DFT results

| formula | symmetry | system | functional | remark | electronic permittivity | observed |
|---|---|---|---|---|---|---|
| zinc-blende AlAs | F-43m | on the r2SCAN structure | hybrid DFT (HSE06) | on the structure from r²SCAN | 8.16 | electronic permittivity 8.16 (sphalerite, extrapolated to high frequency) |